Calculated properties

1. ordered Sn₀.₅Ge₀.₅Se [Cm, no. 8]: optPBE-vdW energy relative to the composition-weighted average of GeSe and SnSe in their I4/m forms 7.058 meV per atom